First-principles data

non-crystalline HfO<sub>2</sub> with 6.7 surface OH groups per square nanometer, reaction [C2H3O2]* + HfCp2Cl2 → Cl* + [C2H3O2]Hf(C5H5)2Cl* (HfCp2Cl2 = dichlorobis(cyclopentadienyl)hafnium) at a full inhibitor layer of acetic acid (bound by AcOH + OH* → C2H3O2* + H2O; 6.7 per nm²), less one molecule per cell,, 1.19 nm² periodic slab, gas held at 10 Pa; transition-state theory on optB88-vdW//r2SCAN+rVV10 (remark: not checked against measurements; an unconfirmed saddle; one patch of a glass that a learned potential made; the product can fall back, so it assumes a further step that takes 1 s; with estimated vibrations); log₁₀ of the net reaction rate per surface site (s⁻¹) at 150 °C, side reactions ignored -14.5; log₁₀ of the net reaction rate per surface site (s⁻¹) at 250 °C, side reactions ignored -14.4; log₁₀ of the net reaction rate per surface site (s⁻¹) at 350 °C, side reactions ignored -14.2
(101) surface of α-cristobalite SiO<sub>2</sub> with a single-silanol density of 4.9 nm⁻², C atom (in C2H7OSi; bonded to 3 H and Si; one of 2 alike) of the adsorbed product of the step O-SiMe2(NMe2)* + H2O → O-SiMe2(OH)* + HNMe2 (earlier: SiMe2(NMe2)2 binds at O-H and loses NMe2 as HNMe2), θ = 0.61 nm⁻²; r2SCAN ΔSCF on r2SCAN+rVV10 geometries (remark: its lab check passed, but had no case like this; the product may have lower forms); binding energy E<sub>b</sub> of the carbon 1s level with respect to the vacuum level of the surface without adsorbates (calibrated to one measured line) 289.92 eV
metathesis reaction HfI4 + AlCl3 → HfClI3 + AlCl2I in the gas phase; collision-limit rate theory on r2SCAN-D4//ωB97X-D3(BJ) (remark: not checked against measurements; no saddle was found, and the real rate may be far lower); common logarithm of an upper bound on the second-order rate coefficient in cm³ molecule⁻¹ s⁻¹ at 100 °C in the infinite-pressure limit -9.7; common logarithm of an upper bound on the second-order rate coefficient in cm³ molecule⁻¹ s⁻¹ at 200 °C in the infinite-pressure limit -9.6; common logarithm of an upper bound on the second-order rate coefficient in cm³ molecule⁻¹ s⁻¹ at 300 °C in the infinite-pressure limit -9.6; common logarithm of an upper bound on the second-order rate coefficient in cm³ molecule⁻¹ s⁻¹ at 400 °C in the infinite-pressure limit -9.6
aqueous cleavage of the In-N bond of [In(OH)3-NH2]⁻ (a cluster model of InN in an alkali) by water, 3 extra explicit H2O, pure water, hydrolysis reaction; ωB97M-V/SMD//B3LYP-D4 (remark: this method missed its lab check; the metal has fewer neighbors than in many solids, so may react far more easily than its film; the metal may hold too few waters; ωB97M-V's barriers on metals are below measured ones); overall free-energy barrier ΔG‡ (25 °C, largest climb from the reactants or any earlier minimum) 28.7 kJ mol⁻¹; log10(k<sub>Eyring</sub>/s⁻¹) per bond at 25 °C in pure water 7.8
O<sub>3</sub>/GaN(10-10), clean surface, coverage 1.01 per nm², reacted: split into O2 (on Ga) and O (on N), 1 O-O bond opened; rev-vdW-DF2//r2SCAN+rVV10 (remark: not checked against measurements; other products may be lower); reactive adsorption energy from the gas (negative if exothermic) -2.74 eV
ZrO<sub>2</sub> in the monoclinic P21/c phase, Gd substituting on 12.5% of cation sites and F on 6.25% of anion sites, σ = 0, single SQS configuration, Zr<sub>28</sub>Gd<sub>4</sub>O<sub>60</sub>F<sub>4</sub>; r2SCAN meta-GGA (remark: not checked against measurements); smallest pseudocubic lattice constant 5.225 Å; intermediate pseudocubic lattice parameter 5.252 Å; longest pseudocubic lattice constant 5.387 Å
ruthenium aluminide in Pm-3m, cubic, shear plane (112), shear direction [11-1], remaining stresses zero; r2SCAN meta-GGA (remark: run without spin, though a magnetic state lies lower at the highest stress; past the first instability in r2SCAN); energy increase ΔE relative to the unsheared crystal at 21% shear strain 192.2 meV atom⁻¹; energy increase ΔE relative to the unsheared crystal at 24.5% shear strain 253.8 meV atom⁻¹; energy increase ΔE relative to the unsheared crystal at 26.5% shear strain 288.9 meV atom⁻¹; energy increase ΔE relative to the unsheared crystal at 28% shear strain 316.6 meV atom⁻¹; energy increase ΔE relative to the unsheared crystal at 31.5% shear strain 378.3 meV atom⁻¹
gas-phase dissociation SiMe3(OEt)⁺ → SiMe3⁺ + OEt; ωB97M-V//ωB97X-D3(BJ) (remark: not checked against measurements; a structure keeps a stray imaginary mode); energy of dissociation at 0 K 1.96 eV